Calculated properties

Formula & Space group & Functional & Result \\
\hline
Ba1 Mg1 O6 Se2 & #148 & PBEsol & ε(0) 14 \\
LuNbAl4 & F-43m & r²SCAN & V/N 17 Å3/atom \\
Cr1 Mo2 W1 & #99 & HSE06 & D(E) averaged from about 0.4 eV below to about 0.4 eV above E_F 0.370 states/eV per atom \\
Br1 Cl2 Cs1 Hg1 & #11 & PET-MAD-S 1.6 (machine-learned potential) & Voigt–Reuss–Hill shear modulus 3.94 GPa; VRH-averaged elastic modulus E 10.27 GPa; maximum zone-centre phonon frequency ω_max of the modelled cell 265.3 cm⁻¹; ν_VRH 0.304; aggregate compressional wave velocity V_P 1.908 km/s; S-wave velocity of the polycrystalline material 1.013 km/s \\